Simulation summary

formula & symmetry & system & method & electronic permittivity with the gap widened to HSE06's & static permittivity with the gap widened to HSE06's \\
\hline
carborundum & #55 & carriers: holes & PBEsol, with the gap widened to HSE06's & 6.3 & 9.9 \\
r-BS & R-3m & carriers: electrons & PBEsol, with the gap widened to HSE06's & 5.8 & 6.1 \\
β-Mg3As2 & P-3m1 & carriers: holes & PBEsol, with the gap widened to HSE06's & 9.6 & 22.7 \\
delafossite silver aluminium oxide & #166 & carriers: electrons & PBEsol, with the gap widened to HSE06's & 5.1 & 9.7 \\
platinum disulphide & #164 & carriers: electrons & PBEsol, with the gap widened to HSE06's & 19.8 & 21.2 \\
Th3P4 & I-43d & carriers: electrons & PBEsol, with the gap widened to HSE06's & 20.6 & 36.3 \\
BaAg2O2 & I41/amd & carriers: electrons & PBEsol, with the gap widened to HSE06's & 5.1 & 19.3 \\
ZnCdSi$_2$As$_2$P$_2$ & #1 & carriers: holes & PBEsol, with the gap widened to HSE06's & 10.5 & 12.6 \\
mercury cadmium beryllium telluride HgCd$_2$BeTe$_4$ & #115 & carriers: holes & PBEsol, with the gap widened to HSE06's & 8.3 & 12.2 \\
c-boron monoarsenide & - & - & PBEsol, with the gap widened to HSE06's & 8.8 & 8.9 \\
lithium aluminum carbide LiAlC & #216 & carriers: electrons & PBEsol, with the gap widened to HSE06's & 6.5 & 11.7 \\
ZrI2 & P63/mmc & carriers: holes & PBEsol, with the gap widened to HSE06's & 11.2 & 11.2 \\